DFT results

We ran PBEsol on HSE06 geometries on a Co-for-Ti substitution in anatase (titanium dioxide) (charge -2, spin 3/2, about C2 symmetry, nucleus: Co with 6 O at 2.02 to 2.13 Å, part of the defect and with the most spin) (remark: not checked against measurements; another electronic state than HSE06's) and found that its quadrupole coupling eQVzz/h of ⁵⁹Co is 77.3 MHz.

We ran DFT-HSE06 on Co on Al's site in wurtzite AlN (space group P63mc) (charge +1, spin 5/2, about C3v symmetry, nucleus: Co with 4 N at 1.90 Å, part of the defect and with the most spin) (remark: not checked against measurements) and found that its quadrupole coupling eQVzz/h of ⁵⁹Co is 13.7 MHz and its field-gradient asymmetry η is 0.00.